HSE06 hybrid DFT predicts that Si on Zr's site next to a vacancy of O in monoclinic ZrO2 in P21/c (charge +1, spin 1/2, on the O site with 3 Zr at a mean 2.09 Å, about C1 symmetry, nucleus: O with 1 Si at 1.68 Å and 2 Zr at 2.20 to 2.24 Å, 3.78 Å from the atom with the most spin) (remark: this charge is never the stable one) has an oxygen-17 hyperfine interaction tensor eigenvalue closest to zero of -3.84 MHz, a ¹⁷O principal hyperfine coupling constant (middle by magnitude) of -3.91 MHz, a ¹⁷O A-tensor eigenvalue of largest magnitude of -7.72 MHz and a core-polarization contribution to the ¹⁷O isotropic hyperfine coupling constant of 0.86 MHz. HSE06 hybrid DFT predicts that the H_i–La_Hf pair in o-HfO2 in Pca2_1 (charge -1, spin 1/2, about C1 symmetry, nucleus: O with 4 Hf at 2.10 to 2.29 Å and 1 H at 2.22 Å, 2.22 Å from the atom with the most spin) (remark: this charge is never the stable one; the electron may be partly the host's own) has an oxygen-17 hyperfine interaction tensor eigenvalue closest to zero of -24.9 MHz, a ¹⁷O principal hyperfine coupling constant (middle by magnitude) of -25.0 MHz, a ¹⁷O A-tensor eigenvalue of largest magnitude of -48.2 MHz and a core-polarization contribution to the ¹⁷O isotropic hyperfine coupling constant of 5.84 MHz. HSE06 hybrid DFT predicts that the H_i–N_O pair in theta-Al2O3 in C2/m (charge -1, spin 1/2, on the O site with 3 Al at a mean 1.83 Å, about Cs symmetry, nucleus: O with 4 Al at 1.84 to 2.00 Å, 2.38 Å from the atom with the most spin, mean of 2 alike) (remark: this charge is never the stable one) has an oxygen-17 hyperfine interaction tensor eigenvalue closest to zero of -52.1 MHz, a ¹⁷O principal hyperfine coupling constant (middle by magnitude) of -52.4 MHz, a ¹⁷O A-tensor eigenvalue of largest magnitude of -64.2 MHz and a core-polarization contribution to the ¹⁷O isotropic hyperfine coupling constant of 1.98 MHz. HSE06 hybrid DFT predicts that the Sr_Hf–La_Zr pair in ordered Hf0.5Zr0.5O2 in Pc (polar orthorhombic phase, Hf and Zr in alternate (001) planes, charge 0, spin 1/2, about C1 symmetry, nucleus: O with 2 Zr at 2.14 to 2.20 Å, 1 Hf at 2.23 Å and 1 O at 2.26 Å, with the most spin) (remark: the defect's images may have set the spin's place) has an oxygen-17 hyperfine interaction tensor eigenvalue closest to zero of 24.8 MHz, a ¹⁷O principal hyperfine coupling constant (middle by magnitude) of 26.0 MHz, a ¹⁷O A-tensor eigenvalue of largest magnitude of -227 MHz and a core-polarization contribution to the ¹⁷O isotropic hyperfine coupling constant of 72.7 MHz. HSE06 hybrid DFT gives the Zn_Ga–Ge_Ga pair in β-Ga2O3 in C2/m (charge +1, spin 1/2, on the Ga site with 4 O at a mean 1.84 Å and the Ga site with 4 O at a mean 1.84 Å, about C1 symmetry, nucleus: O with 2 Ga at 1.91 to 2.03 Å and 1 Zn at 2.01 Å, with the most spin) an oxygen-17 hyperfine interaction tensor eigenvalue closest to zero of 41.8 MHz, a ¹⁷O principal hyperfine coupling constant (middle by magnitude) of 42.5 MHz, a ¹⁷O A-tensor eigenvalue of largest magnitude of -293 MHz and a core-polarization contribution to the ¹⁷O isotropic hyperfine coupling constant of 96.1 MHz.